Computed values

Q: What does HSE06+D3 give for Li2H6PtO6 [P-3] ((0001) plane strained biaxially by -2.25%, remaining dimensions unchanged) (remark: without LO-TO splitting)?
A: The top optical phonon is 3662 cm⁻¹.

Q: What does PBEsol+D3(BJ) give for AgLaZnIn2 [I-4m2]?
A: The energy of formation is -0.33 eV per atom.